DFT results

Task: estimate the DFT-r2SCAN result for the (100) surface of ZrSi2 (space group Cmcm) (9.2 Å film).
Answer: density of states N(E) averaged over approximately E_F ± 0.2 eV 0.547 states/eV per atom

Q: What does DFT-HSE06 give for the (100) surface of CaAuAl (space group P4/nmm) (6.4 Å film)?
A: The density of states N(E) averaged over approximately E_F ± 0.2 eV is 0.538 states/eV per atom.